Computed values

Crystal, Space group, System, Theory, Energy relative to the unstrained cell [meV/atom], "Mean in-plane stress, positive in tension [GPa]"
cubic boron arsenide, "F-43m, cubic", "+2.4% biaxial strain parallel to (110), zero out-of-plane strain", GFN1-xTB (tight binding), 17.87, 8.626
ordered Ge0.5Si0.5C, "R3m, rhombohedral", (11-20)-plane biaxial strain: -3.6%, SevenNet-l3i5 (machine-learned potential), 34.51, -13.43